- Cu (111), bare, TiBr4 adsorbed on a full inhibitor layer of butanethiol (bound by BuSH → C4H9S* + ½ H2; 6.1 per nm²), 1.48 nm² cell: transition-state theory on optB88-vdW//r2SCAN+rVV10 (remark: not checked against measurements; with estimated vibrations) lg(k_des/s⁻¹), molecular desorption, T = 250 °C 11.6, lg(k_des/s⁻¹), molecular desorption, T = 400 °C 12.8
- amorphous HfO2 film surface with an areal OH density of 6.7/nm², HfCl4 adsorbed on a full inhibitor layer of benzoic acid (bound by PhCOOH + OH* → C7H5O2* + H2O; 5.0 per nm²), less one molecule per cell,, 1.19 nm² cell: transition-state theory on rev-vdW-DF2//r2SCAN+rVV10 (remark: not checked against measurements; one patch of a glass that a learned potential made; with estimated vibrations) lg(k_des/s⁻¹), molecular desorption, T = 150 °C 12.9
- bare Mo(110), inhibitor layer of 1-hexene (bound by BuCHCH2 → BuCHCH2*), 1.54 nm² cell, 0.7 molecules per nm²: transition-state theory on optB88-vdW//r2SCAN+rVV10 (remark: r2SCAN+rVV10 missed its lab check on layers' densities and losses; another form of the layer is likelier) lg(k_des/s⁻¹), molecular desorption, T = 150 °C -5.6, lg(k_des/s⁻¹), molecular desorption, T = 250 °C -0.9, lg(k_des/s⁻¹), molecular desorption, T = 350 °C 2.3, lg(k_des/s⁻¹), molecular desorption, T = 450 °C 4.6
- bare Ru(0001), H2O adsorbed on a full inhibitor layer of 1-octanethiol (bound by OctSH → C8H17S* + ½ H2; 5.7 per nm²), 1.57 nm² cell: transition-state theory on r2SCAN+rVV10 (remark: this method missed its lab check on layers' densities and losses) lg(k_des/s⁻¹), molecular desorption, T = 150 °C 12.9
- TiN (100), bare, H2 adsorbed on a full inhibitor layer of CF3COOH (bound by CF3COOH → C2O2F3* + ½ H2; 5.6 per nm²), 1.78 nm² cell: transition-state theory on optB88-vdW//r2SCAN+rVV10 (remark: r2SCAN+rVV10 missed its lab check on layers' densities and losses) lg(k_des/s⁻¹), molecular desorption, T = 150 °C 11.4, lg(k_des/s⁻¹), molecular desorption, T = 250 °C 11.4, lg(k_des/s⁻¹), molecular desorption, T = 350 °C 11.3, lg(k_des/s⁻¹), molecular desorption, T = 450 °C 11.3
- amorphous SiO2 with a surface F density of 4.1 nm⁻², methoxo(methyl)bis(methylcyclopentadienyl)hafnium adsorbed, 1.45 nm² cell: transition-state theory on HSE06-D3(BJ)//r2SCAN+rVV10 (remark: not checked against measurements; one patch of a glass that a learned potential made; the adsorbed molecule has a nearly broken bond; the slab has a lower form) lg(k_des/s⁻¹), molecular desorption, T = 150 °C 12.1
- native oxide of tungsten, modeled as amorphous WO3 with 4.1 OH per nm², H2 adsorbed on a full inhibitor layer of trimethoxy(propyl)silane (bound by Si(nPr)(OMe)3 + H* → SiC5H13O2* + CH4O; 2.0 per nm²), 1.46 nm² cell: transition-state theory on rev-vdW-DF2//r2SCAN+rVV10 (remark: r2SCAN+rVV10 missed its lab check on layers' densities and losses; one patch of a glass that a learned potential made) lg(k_des/s⁻¹), molecular desorption, T = 250 °C 12.9, lg(k_des/s⁻¹), molecular desorption, T = 350 °C 12.8, lg(k_des/s⁻¹), molecular desorption, T = 450 °C 12.8
- bare W(110), HfCl4 adsorbed on a full inhibitor layer of aniline (bound by aniline → C6H6N* + ½ H2; 2.7 per nm²), 1.48 nm² cell: transition-state theory on rev-vdW-DF2//r2SCAN+rVV10 (remark: not checked against measurements; with estimated vibrations) lg(k_des/s⁻¹), molecular desorption, T = 150 °C 12.2